TeSe₂ [R-3m, rhombohedral] by LDA → volume 26 A^3/atom